Relaxed structures from a DFT study of Al(CH3)3 adsorbed on Al/Rh-terminated RhAl(110) precovered with 15.8 Al per nm²

They can include metastable forms and reference structures, such as a clean host or a free molecule. Learned potentials proposed many of the starting structures, and made any amorphous part.

A slab (Al49C3H9Rh32), relaxed in rev-vdW-DF2 with the first 32 atoms held:
93
Lattice="10.3569 0 0 -3.4523 9.7646 0 0 0 27.5" pbc="T T F"
Rh 0.863 1.221 6
Al 3.452 1.221 6
Rh 6.042 1.221 6
Al 8.631 1.221 6
Al 0 3.662 6
Rh 2.589 3.662 6
Al 5.178 3.662 6
Rh 7.768 3.662 6
Rh -0.863 6.103 6
Al 1.726 6.103 6
Rh 4.315 6.103 6
Al 6.905 6.103 6
Al -1.726 8.544 6
Rh 0.863 8.544 6
Al 3.452 8.544 6
Rh 6.042 8.544 6
Al 0 0 8.114
Rh 2.589 0 8.114
Al 5.178 0 8.114
Rh 7.768 0 8.114
Rh -0.863 2.441 8.114
Al 1.726 2.441 8.114
Rh 4.315 2.441 8.114
Al 6.905 2.441 8.114
Al -1.726 4.882 8.114
Rh 0.863 4.882 8.114
Al 3.452 4.882 8.114
Rh 6.042 4.882 8.114
Rh -2.589 7.324 8.114
Al 0 7.324 8.114
Rh 2.589 7.324 8.114
Al 5.179 7.324 8.114
Rh 0.846 1.229 10.223
Al 3.446 1.213 10.208
Rh 6.069 1.211 10.202
Al -0.017 3.653 10.243
Rh 2.59 3.661 10.181
Al 5.19 3.67 10.239
Rh 7.761 3.666 10.244
Rh -0.892 6.115 10.206
Al 1.73 6.107 10.206
Rh 4.338 6.09 10.224
Rh 0.864 8.544 10.19
Al 3.468 8.547 10.249
Rh 6.043 8.543 10.239
Al 8.636 1.221 10.288
Al 6.901 6.106 10.293
Al -1.739 8.542 10.257
Al -0.012 0.03 12.331
Rh 2.607 0.012 12.346
Rh 4.319 2.409 12.279
Al 6.931 2.402 12.318
Al 1.738 2.495 12.322
Al 3.419 4.826 12.327
Rh 0.856 4.914 12.278
Al 8.613 4.917 12.322
Al 0.004 7.341 12.302
Rh 2.584 7.309 12.328
Al 5.195 7.299 12.33
Al 1.728 9.745 12.296
Rh -0.844 2.478 12.498
Rh 5.998 4.83 12.534
Rh -2.578 7.348 12.491
Rh 4.304 9.74 12.473
Al 3.35 1.359 14.431
Al 1.806 6.029 14.422
Al 5.34 3.095 14.516
Al -0.153 4.285 14.555
Al 3.638 7.983 14.589
Al -1.93 9.174 14.616
Al 6.326 0.662 14.793
Al 0.568 1.85 14.813
Al 4.595 5.553 14.775
Al -1.123 6.736 14.828
Al 0.853 8.589 14.789
Al 9.007 0.016 14.89
Al 8.248 2.494 14.934
Al 7.33 4.905 14.886
Al 6.529 7.359 14.908
Al 2.574 3.704 15.538
Al 4.805 3.861 17.217
H 1.721 3.086 17.594
H 5.086 1.308 17.702
C 2.609 3.744 17.655
H 4.596 6.451 17.738
H 6.658 2.133 17.822
C 5.582 2.234 18.037
H 2.267 4.742 17.967
C 5.16 5.588 18.128
H 6.23 5.847 18.091
H 3.146 3.289 18.51
H 5.477 2.292 19.135
H 4.884 5.468 19.192

A slab (Al49C3H9Rh32), relaxed in rev-vdW-DF2 with the first 32 atoms held:
93
Lattice="10.3569 0 0 -3.4523 9.7646 0 0 0 27.5" pbc="T T F"
Rh 0.863 1.221 6
Al 3.452 1.221 6
Rh 6.042 1.221 6
Al 8.631 1.221 6
Al 0 3.662 6
Rh 2.589 3.662 6
Al 5.178 3.662 6
Rh 7.768 3.662 6
Rh -0.863 6.103 6
Al 1.726 6.103 6
Rh 4.315 6.103 6
Al 6.905 6.103 6
Al -1.726 8.544 6
Rh 0.863 8.544 6
Al 3.452 8.544 6
Rh 6.042 8.544 6
Al 0 0 8.114
Rh 2.589 0 8.114
Al 5.178 0 8.114
Rh 7.768 0 8.114
Rh -0.863 2.441 8.114
Al 1.726 2.441 8.114
Rh 4.315 2.441 8.114
Al 6.905 2.441 8.114
Al -1.726 4.882 8.114
Rh 0.863 4.882 8.114
Al 3.452 4.882 8.114
Rh 6.042 4.882 8.114
Rh -2.589 7.324 8.114
Al 0 7.324 8.114
Rh 2.589 7.324 8.114
Al 5.179 7.324 8.114
Rh 0.837 1.23 10.201
Al 3.458 1.23 10.213
Rh 6.053 1.215 10.226
Al -0.016 3.656 10.247
Rh 2.586 3.664 10.192
Rh 7.764 3.66 10.235
Rh -0.873 6.11 10.222
Al 1.724 6.101 10.207
Rh 4.337 6.094 10.206
Al -1.736 8.534 10.237
Rh 0.87 8.541 10.184
Rh 6.044 8.544 10.239
Al 3.468 8.554 10.249
Al 8.624 1.218 10.289
Al 5.186 3.662 10.256
Al 6.91 6.101 10.285
Rh 2.585 0.028 12.27
Al 10.338 0.034 12.326
Al 1.717 2.447 12.297
Al 6.909 2.411 12.331
Rh 0.873 4.896 12.337
Al 3.451 4.868 12.294
Al 8.609 4.91 12.318
Rh 2.596 7.29 12.305
Al 5.213 7.293 12.316
Al 0.029 7.385 12.336
Al 1.71 9.719 12.325
Rh 4.29 2.441 12.365
Rh -0.853 2.465 12.467
Rh 6.028 4.855 12.462
Rh -2.552 7.361 12.484
Rh 4.288 9.723 12.502
Al 3.561 1.034 14.427
Al 1.662 6.14 14.42
Al -0.211 4.181 14.547
Al -1.867 9.084 14.534
Al 3.668 7.877 14.557
Al 5.407 2.957 14.666
Al 6.331 0.503 14.848
Al 0.608 1.764 14.829
Al 2.656 3.576 14.762
Al 4.638 5.427 14.782
Al -1.166 6.633 14.772
Al 8.253 2.365 14.868
Al 7.294 4.797 14.878
Al 6.533 7.283 14.906
Al 5.588 9.68 14.93
Al 0.815 8.454 15.571
Al 1.662 6.352 17.163
H -0.791 5.549 17.685
H 4.096 7.175 17.718
C 0.829 8.451 17.666
H 1.083 9.528 17.661
H 4.005 5.402 17.788
H 0.382 4.243 17.932
C 3.452 6.331 18.012
H -0.215 8.348 17.998
C 0.224 5.327 18.054
H 1.475 8.076 18.483
H 0.239 5.545 19.136
H 3.332 6.368 19.109

A slab (Al49C3H9Rh32), relaxed in rev-vdW-DF2 with the first 32 atoms held:
93
Lattice="10.3569 0 0 -3.4523 9.7646 0 0 0 27.5" pbc="T T F"
Rh 0.863 1.221 6
Al 3.452 1.221 6
Rh 6.042 1.221 6
Al 8.631 1.221 6
Al 0 3.662 6
Rh 2.589 3.662 6
Al 5.178 3.662 6
Rh 7.768 3.662 6
Rh -0.863 6.103 6
Al 1.726 6.103 6
Rh 4.315 6.103 6
Al 6.905 6.103 6
Al -1.726 8.544 6
Rh 0.863 8.544 6
Al 3.452 8.544 6
Rh 6.042 8.544 6
Al 0 0 8.114
Rh 2.589 0 8.114
Al 5.178 0 8.114
Rh 7.768 0 8.114
Rh -0.863 2.441 8.114
Al 1.726 2.441 8.114
Rh 4.315 2.441 8.114
Al 6.905 2.441 8.114
Al -1.726 4.882 8.114
Rh 0.863 4.882 8.114
Al 3.452 4.882 8.114
Rh 6.042 4.882 8.114
Rh -2.589 7.324 8.114
Al 0 7.324 8.114
Rh 2.589 7.324 8.114
Al 5.179 7.324 8.114
Rh 0.86 1.211 10.227
Rh 6.052 1.214 10.241
Al -0.005 3.641 10.227
Rh 2.604 3.655 10.188
Rh 7.756 3.655 10.223
Rh -0.861 6.104 10.18
Al 1.737 6.126 10.213
Rh 4.314 6.116 10.225
Al 6.899 6.087 10.229
Al -1.72 8.546 10.237
Rh 6.035 8.546 10.222
Rh 0.854 8.56 10.228
Al 3.454 1.223 10.252
Al 8.636 1.211 10.271
Al 5.182 3.66 10.255
Al 3.458 8.548 10.271
Al 5.191 0.001 12.316
Al 6.945 2.417 12.311
Al 1.74 2.47 12.287
Al -1.661 4.853 12.278
Rh 0.877 4.906 12.262
Al 3.463 4.878 12.279
Rh -2.579 7.295 12.322
Al -0.006 7.287 12.33
Al 5.215 7.306 12.336
Al 6.912 9.731 12.331
Rh -0.851 2.44 12.437
Rh 4.291 2.466 12.424
Rh 2.543 7.351 12.437
Rh 2.557 0.014 12.459
Rh 6.035 4.896 12.455
Rh 4.328 9.742 12.503
Al 0.367 3.718 14.436
Al 2.03 5.809 14.446
Al -1.614 8.298 14.415
Al 7.464 5.707 14.495
Al 3.918 0.951 14.569
Al 5.695 3.242 14.562
Al 3.902 8.073 14.61
Al 9.182 0.396 14.803
Al 6.596 0.777 14.836
Al 1.319 1.215 14.79
Al 3.077 3.386 14.827
Al 4.795 5.619 14.825
Al 8.312 2.957 14.874
Al 1.269 8.257 14.865
Al -0.413 6.081 15.542
Al 6.398 7.738 15.738
Al -1.606 8.112 17.051
H 0.206 5.718 17.669
C -0.773 6.234 17.731
H 5.725 7.372 17.818
H -1.541 5.462 17.893
C 6.714 7.875 17.874
H 2.091 0.72 18.055
H 0.183 9.623 18.135
H 6.525 8.877 18.286
C -0.906 9.503 18.26
H 7.219 7.266 18.646
H -0.65 6.792 18.679
H -1.098 9.259 19.319

A slab (Al49C3H9Rh32), relaxed in rev-vdW-DF2 with the first 32 atoms held:
93
Lattice="10.3569 0 0 -3.4523 9.7646 0 0 0 27.5" pbc="T T F"
Rh 0.863 1.221 6
Al 3.452 1.221 6
Rh 6.042 1.221 6
Al 8.631 1.221 6
Al 0 3.662 6
Rh 2.589 3.662 6
Al 5.178 3.662 6
Rh 7.768 3.662 6
Rh -0.863 6.103 6
Al 1.726 6.103 6
Rh 4.315 6.103 6
Al 6.905 6.103 6
Al -1.726 8.544 6
Rh 0.863 8.544 6
Al 3.452 8.544 6
Rh 6.042 8.544 6
Al 0 0 8.114
Rh 2.589 0 8.114
Al 5.178 0 8.114
Rh 7.768 0 8.114
Rh -0.863 2.441 8.114
Al 1.726 2.441 8.114
Rh 4.315 2.441 8.114
Al 6.905 2.441 8.114
Al -1.726 4.882 8.114
Rh 0.863 4.882 8.114
Al 3.452 4.882 8.114
Rh 6.042 4.882 8.114
Rh -2.589 7.324 8.114
Al 0 7.324 8.114
Rh 2.589 7.324 8.114
Al 5.179 7.324 8.114
Rh 0.836 1.23 10.202
Al 3.458 1.228 10.208
Rh 6.059 1.212 10.223
Al -0.015 3.658 10.249
Rh 2.589 3.662 10.19
Rh 7.766 3.662 10.239
Rh -0.886 6.115 10.224
Al 1.722 6.098 10.206
Rh 4.345 6.09 10.206
Al -1.738 8.536 10.239
Rh 0.863 8.544 10.181
Rh 6.048 8.539 10.243
Al 3.469 8.553 10.243
Al 8.626 1.22 10.288
Al 5.191 3.663 10.258
Al 6.908 6.1 10.293
Rh 2.586 0.031 12.279
Al 10.331 0.038 12.318
Rh 4.297 2.429 12.347
Al 6.916 2.41 12.331
Al 1.724 2.46 12.296
Rh 0.868 4.896 12.326
Al 3.449 4.864 12.302
Al 8.614 4.906 12.329
Rh 2.597 7.291 12.278
Al 5.197 7.288 12.322
Al 0.034 7.379 12.327
Al 1.714 9.71 12.322
Rh -0.851 2.465 12.473
Rh 6.031 4.857 12.491
Rh -2.546 7.375 12.533
Rh 4.297 9.728 12.497
Al 3.555 1.079 14.431
Al 1.647 6.175 14.421
Al -1.887 9.108 14.517
Al 5.383 3.028 14.618
Al -0.184 4.219 14.586
Al 3.606 7.918 14.556
Al 6.338 0.588 14.813
Al 0.58 1.777 14.794
Al 2.601 3.614 14.789
Al 4.576 5.467 14.828
Al -1.142 6.649 14.773
Al 8.255 2.421 14.891
Al 7.28 4.844 14.908
Al 6.48 7.297 14.885
Al 5.563 9.709 14.932
Al 0.879 8.499 15.538
Al -1.35 8.322 17.217
H 1.726 9.125 17.595
H 1.796 1.106 17.706
H -1.114 5.733 17.73
C 0.845 8.458 17.655
H 0.233 0.265 17.825
C 1.31 0.175 18.04
H 1.198 7.463 17.964
H 7.604 6.319 18.09
C -1.685 6.589 18.124
H 0.304 8.905 18.512
H 1.415 0.117 19.138
H -1.408 6.709 19.187

A slab (Al49C3H9Rh32), relaxed in rev-vdW-DF2 with the first 32 atoms held:
93
Lattice="10.3569 0 0 -3.4523 9.7646 0 0 0 27.5" pbc="T T F"
Rh 0.863 1.221 6
Al 3.452 1.221 6
Rh 6.042 1.221 6
Al 8.631 1.221 6
Al 0 3.662 6
Rh 2.589 3.662 6
Al 5.178 3.662 6
Rh 7.768 3.662 6
Rh -0.863 6.103 6
Al 1.726 6.103 6
Rh 4.315 6.103 6
Al 6.905 6.103 6
Al -1.726 8.544 6
Rh 0.863 8.544 6
Al 3.452 8.544 6
Rh 6.042 8.544 6
Al 0 0 8.114
Rh 2.589 0 8.114
Al 5.178 0 8.114
Rh 7.768 0 8.114
Rh -0.863 2.441 8.114
Al 1.726 2.441 8.114
Rh 4.315 2.441 8.114
Al 6.905 2.441 8.114
Al -1.726 4.882 8.114
Rh 0.863 4.882 8.114
Al 3.452 4.882 8.114
Rh 6.042 4.882 8.114
Rh -2.589 7.324 8.114
Al 0 7.324 8.114
Rh 2.589 7.324 8.114
Al 5.179 7.324 8.114
Rh 0.837 1.23 10.201
Al 3.458 1.23 10.212
Rh 6.054 1.215 10.226
Al -0.016 3.656 10.248
Rh 2.586 3.664 10.192
Rh 7.764 3.66 10.235
Rh -0.873 6.11 10.222
Al 1.724 6.101 10.207
Rh 4.338 6.094 10.206
Al -1.736 8.534 10.237
Rh 0.87 8.541 10.184
Rh 6.044 8.544 10.239
Al 3.468 8.554 10.248
Al 8.624 1.218 10.289
Al 5.186 3.662 10.255
Al 6.91 6.101 10.285
Rh 2.585 0.028 12.27
Al 10.338 0.034 12.326
Al 1.717 2.447 12.297
Al 6.91 2.411 12.33
Rh 0.874 4.896 12.338
Al 3.452 4.868 12.294
Al 8.609 4.91 12.318
Rh 2.596 7.291 12.305
Al 5.213 7.293 12.316
Al 0.028 7.385 12.336
Al 1.71 9.719 12.325
Rh 4.291 2.441 12.363
Rh -0.853 2.466 12.468
Rh 6.028 4.855 12.462
Rh -2.552 7.361 12.485
Rh 4.288 9.724 12.502
Al 3.558 1.04 14.425
Al 1.66 6.145 14.421
Al -0.211 4.185 14.549
Al -1.868 9.087 14.534
Al 3.667 7.881 14.555
Al 5.406 2.962 14.662
Al 6.329 0.507 14.849
Al 0.607 1.767 14.828
Al 2.653 3.581 14.764
Al 4.637 5.431 14.781
Al -1.166 6.637 14.774
Al 8.252 2.369 14.869
Al 7.293 4.801 14.88
Al 6.532 7.286 14.906
Al 5.586 9.684 14.93
Al 0.811 8.46 15.571
Al 1.681 6.368 17.164
H -0.761 5.535 17.689
H 4.106 7.219 17.717
C 0.825 8.459 17.666
H 1.054 9.542 17.658
H 4.036 5.445 17.784
H 0.43 4.249 17.952
C 3.473 6.366 18.01
H -0.214 8.334 18.005
C 0.256 5.332 18.062
H 1.485 8.102 18.48
H 0.265 5.56 19.143
H 3.354 6.401 19.108

A slab (Al48Rh32), relaxed in rev-vdW-DF2 with the first 32 atoms held:
80
Lattice="10.3569 0 0 -3.4523 9.7646 0 0 0 27.5" pbc="T T F"
Rh 0.863 1.221 6
Al 3.452 1.221 6
Rh 6.042 1.221 6
Al 8.631 1.221 6
Al 0 3.662 6
Rh 2.589 3.662 6
Al 5.178 3.662 6
Rh 7.768 3.662 6
Rh -0.863 6.103 6
Al 1.726 6.103 6
Rh 4.315 6.103 6
Al 6.905 6.103 6
Al -1.726 8.544 6
Rh 0.863 8.544 6
Al 3.452 8.544 6
Rh 6.042 8.544 6
Al 0 0 8.114
Rh 2.589 0 8.114
Al 5.178 0 8.114
Rh 7.768 0 8.114
Rh -0.863 2.441 8.114
Al 1.726 2.441 8.114
Rh 4.315 2.441 8.114
Al 6.905 2.441 8.114
Al -1.726 4.882 8.114
Rh 0.863 4.882 8.114
Al 3.452 4.882 8.114
Rh 6.042 4.882 8.114
Rh -2.589 7.324 8.114
Al 0 7.324 8.114
Rh 2.589 7.324 8.114
Al 5.179 7.324 8.114
Rh 0.856 1.221 10.227
Al 3.44 1.208 10.229
Rh 6.052 1.218 10.194
Rh 2.576 3.666 10.197
Al 5.189 3.674 10.226
Rh 7.777 3.661 10.225
Rh -0.871 6.103 10.227
Al 1.714 6.091 10.229
Rh 4.326 6.1 10.194
Rh 0.85 8.548 10.197
Rh 6.051 8.543 10.225
Al 3.463 8.556 10.226
Al 8.636 1.222 10.271
Al -0.004 3.66 10.276
Al 6.91 6.105 10.271
Al -1.73 8.543 10.276
Al 5.179 0.003 12.305
Rh 4.316 2.443 12.28
Al 6.905 2.42 12.309
Al 1.724 2.465 12.312
Al -1.723 4.878 12.336
Al 3.453 4.885 12.305
Al -0.002 7.348 12.312
Rh 2.59 7.325 12.28
Al 5.179 7.302 12.309
Al -3.449 9.76 12.336
Rh 2.606 0.013 12.429
Rh 0.879 4.895 12.429
Rh 6.025 4.874 12.411
Rh 4.299 9.756 12.411
Rh 9.494 2.437 12.458
Rh 7.768 7.319 12.458
Al 3.326 1.584 14.488
Al 5.295 3.358 14.472
Al 1.6 6.466 14.488
Al 3.568 8.241 14.472
Al 8.919 0.31 14.786
Al 6.215 0.915 14.819
Al 0.459 2.18 14.836
Al 8.163 2.773 14.825
Al 2.401 4.029 14.819
Al -0.297 4.644 14.828
Al 7.193 5.193 14.786
Al 4.489 5.798 14.819
Al -1.268 7.062 14.836
Al 6.437 7.655 14.825
Al 0.675 8.911 14.819
Al -2.023 9.527 14.828
